DFT results

We ran PBEsol+DMFT at 600 K with a fixed double counting on Fe₂Zn₃ [I4/mmm] and found that its relative DMFT spectral weight of the magnetic ions at the poorer gap edge (taken as 0 for no gap or a gap set by a wide band) is 0.00 %.
When MnCo₅Ga₂ [I4/mmm] is calculated with r2SCAN+DMFT at 600 K with a fixed double counting, the relative DMFT spectral weight of the magnetic ions at the poorer gap edge (taken as 0 for no gap or a gap set by a wide band) is 0.00 % and the mean persistent Mn moment (DMFT) is 3.22 Bohr magnetons.